In2AlAsSb2 (space group P3m1, #156) (pressurized to 4 GPa) was studied in PBEsol, where its lattice constant a equals 4.331 Å, its c-axis length equals 10.56 Å, its crystal density equals 5.565 g/cm³, its average nearest-neighbor distance ⟨dNN⟩ equals 2.584 Å, its min. As–1NN distance equals 2.413 Å and its longest As–neighbour distance in the first coordination sphere equals 2.619 Å.